Simulation summary

| Compound | Symmetry | Method | Compression modulus [GPa] |
|---|---|---|---|
| BO2SeY | Cmc2_1, No. 36 | MACE-MPA-0+D3(BJ) (machine-learned potential) | 47 |